{"compound": "ordered Cd0.125Mg0.875S0.75Se0.25", "space_group": "P3m1, No. 156", "method": "mBJ", "orientationally averaged effective hole mass (harmonic average) [mₑ]": 0.844}
{"compound": "Li8SnPbO8", "space_group": "Amm2, No. 38", "system": "lattice fixed to that of Li8SnGeO8", "method": "LDA+U", "orientationally averaged effective hole mass (harmonic average) [mₑ]": 1.148}
{"compound": "C18H8B2N4O4", "space_group": "P-1, No. 2", "method": "rVV10", "remark": "doubtful", "orientationally averaged effective hole mass (harmonic average) [mₑ]": 1.110}
{"compound": "Ga6PAs5", "space_group": "C2, No. 5", "system": "+2% strain applied along the [100] axis", "method": "DFT-r2SCAN", "orientationally averaged effective hole mass (harmonic average) [mₑ]": 0.134, "elastic strain energy [meV per atom]": 3.034, "σ_uniaxial (tensile > 0) [GPa]": 2.183}
{"compound": "NaLi3ZrSe2S2", "space_group": "Cmm2", "method": "r2SCAN+SOC", "remark": "doubtful", "orientationally averaged effective hole mass (harmonic average) [mₑ]": 1.634}
{"compound": "ordered CdS0.25Se0.5Te0.25", "space_group": "I-42m, No. 121", "method": "DFT-r2SCAN", "orientationally averaged effective hole mass (harmonic average) [mₑ]": 0.262}
{"compound": "La4PtO8", "space_group": "Cmmm, No. 65", "system": "at 1.5 GPa", "method": "r2SCAN+D3(BJ)-ATM", "remark": "doubtful", "orientationally averaged effective hole mass (harmonic average) [mₑ]": 8.628}
{"compound": "Ga2S2Te", "space_group": "I41md", "system": "-1% biaxial strain in the (110) plane", "method": "DFT-r2SCAN", "remark": "doubtful", "orientationally averaged effective hole mass (harmonic average) [mₑ]": 1.512}
{"compound": "ordered In0.5Al0.5BN2", "space_group": "P3m1, No. 156", "method": "TASK", "orientationally averaged effective hole mass (harmonic average) [mₑ]": 0.671, "median optical transition energy E_med [eV]": 9.703}
{"compound": "ordered Ga0.5Al0.5As", "space_group": "R3m, No. 160", "method": "DFT-PBEsol", "orientationally averaged effective hole mass (harmonic average) [mₑ]": 0.150}
{"compound": "SrB2S4", "space_group": "R-3, No. 148", "system": "(0001)-plane biaxial strain: +1%", "method": "DFT-r2SCAN", "orientationally averaged effective hole mass (harmonic average) [mₑ]": 1.829, "elastic strain energy [meV per atom]": 1.386, "avg. in-plane stress (+ = tension) [GPa]": 1.004}
{"compound": "LiAgC2", "space_group": "P-6m2, No. 187", "system": "(0001)-plane biaxial strain: -3%", "method": "DFT-PBEsol", "orientationally averaged effective hole mass (harmonic average) [mₑ]": 1.211, "elastic strain energy [meV per atom]": 7.624, "avg. in-plane stress (+ = tension) [GPa]": -2.024}